Computed values

GaAl3N3Sb (P3m1) by rVV10 (remark: without LO-TO splitting) -> highest zone-center phonon 733 cm-1
tetragonal Pt₈Ga (I4/mmm) by PBEsol (remark: without LO-TO splitting) -> highest zone-center phonon 182 cm-1